{"formula": "Cs₂TaNiSe₄", "sg": "C2/c", "xc": "r2SCAN+rVV10", "remark": "the magnetic order is undecided", "magnetic moment [μB per atom]": 0.1}
{"formula": "NaNdMnWO₆", "sg": "P2₁", "xc": "r2SCAN+U", "remark": "4f moments left out", "magnetic moment [μB per atom]": 0.0}
{"formula": "Ti2SnO6", "sg": "P42/mnm", "xc": "r2SCAN", "magnetic moment [μB per atom]": 0.0}
{"formula": "TmSb₁₅Br₄₈", "sg": "Cm", "xc": "HSE06+D3", "remark": "4f moments left out", "magnetic moment [μB per atom]": 0.0}
{"formula": "Hf₂Al₃C₄", "sg": "P6₃/mmc", "xc": "r2SCAN", "magnetic moment [μB per atom]": 0.0}
{"formula": "Mo2C", "sg": "P-31m", "xc": "r2SCAN", "magnetic moment [μB per atom]": 0.0}
{"formula": "CsCd3Sn2", "sg": "C2/m", "xc": "r2SCAN", "magnetic moment [μB per atom]": 0.0}
{"formula": "CaHfPt", "sg": "P4/nmm", "xc": "r2SCAN", "magnetic moment [μB per atom]": 0.0}
{"formula": "TbNi₄Cu", "sg": "Cmmm", "xc": "PBEsol", "remark": "4f moments left out", "magnetic moment [μB per atom]": 0.0}
{"formula": "Li₂Ba₄Cd₃As₆", "sg": "Cmcm", "xc": "r2SCAN+rVV10", "magnetic moment [μB per atom]": 0.0}
{"formula": "GaGeTe", "sg": "R3̄m", "xc": "optB86b-vdW", "magnetic moment [μB per atom]": 0.0}
{"formula": "BaCa₁₁(O₂)₆F₁₂", "sg": "P1", "xc": "r2SCAN", "magnetic moment [μB per atom]": 0.0}